{"compound": "Zn2 cluster on freestanding monolayer MoS2 with one in 16 top S atoms missing", "system": "lowest-energy 2D structure, lying flat", "method": "r²SCAN+rVV10", "remark": "the flat form isn't level", "minimum Zn–Zn distance within the cluster [Å]": 2.39, "shortest bond length to surface Mo [Å]": 2.61, "Bader charge transfer from the cluster to the support (positive when the cluster loses electrons) [e]": 0.56, "cluster net spin magnetic moment from Hirshfeld analysis [μ_B]": 0.2, "cluster/support interaction energy with the isolated cluster kept at its adsorbed geometry (positive for attraction) [eV]": 2.32}
{"compound": "monolayer MoTe2 with an adsorbed Zn_4 cluster", "system": "minimum-energy piled-up or vertical arrangement", "method": "r²SCAN+rVV10", "minimum Zn–Zn distance within the cluster [Å]": 2.57, "shortest bond length to surface Te [Å]": 3.09, "Bader charge transfer from the cluster to the support (positive when the cluster loses electrons) [e]": 0.12, "cluster net spin magnetic moment from Hirshfeld analysis [μ_B]": 0.0, "cluster/support interaction energy with the isolated cluster kept at its adsorbed geometry (positive for attraction) [eV]": 0.64}
{"compound": "Zn6 cluster on Cu(111)", "system": "lowest-energy 2D structure, lying flat", "method": "r²SCAN+rVV10", "minimum Zn–Zn distance within the cluster [Å]": 2.56, "shortest bond length to surface Cu [Å]": 2.42, "Bader charge transfer from the cluster to the support (positive when the cluster loses electrons) [e]": 0.60, "cluster net spin magnetic moment from Hirshfeld analysis [μ_B]": 0.0, "cluster/support interaction energy with the isolated cluster kept at its adsorbed geometry (positive for attraction) [eV]": 8.48}